First-principles data

With r2SCAN meta-GGA, we obtain for an O atom (bonded to 2 In and 2 Ga; 3.95 Å from the defect) at interstitial H (charge +1; as a hydroxyl; nearest metals Ga at 2.5 Å, In at 2.7 Å, In at 2.8 Å, Ga at 3.1 Å and In at 3.1 Å) in amorphous indium gallium oxide with an atomic In:Ga ratio of 2:1 (remark: such values missed their lab check; a learned potential made the glass; includes a lasting rearrangement of the glass) a ¹⁷O C_Q of 1.38 MHz and an asymmetry η_Q of the quadrupole coupling tensor of 0.67.